Simulation summary

[HSE12] Al4N2PSb in Pm, +0.5% uniaxial strain along [001]: density of states within about 0.2 eV of the Fermi energy = 0.091 states/eV per atom
[PBEsol] tetragonal ZnTl2SiP4 in I-42m, no. 121: elastic stiffness constant C13 = 55.20 GPa, elastic stiffness constant C33 = 100.3 GPa, elastic stiffness constant C44 = 48.14 GPa, isotropic Poisson ratio (VRH) = 0.282, polycrystalline longitudinal elastic wave velocity vl = 4.525 km s⁻¹, vt (polycrystal) = 2.494 km s⁻¹
[PBEsol] tetragonal ZrVGe in P4/nmm, no. 129: volume = 16.4 Å³ per atom
[GFN1-xTB (tight binding)] hexagonal Ti6SeO5 in P-62m, no. 189, ε_biax = +1% in the (10-10) plane: E_strain = 2.113 meV per atom, average in-plane stress (σxx + σyy)/2 (tensile > 0) = 2.867 GPa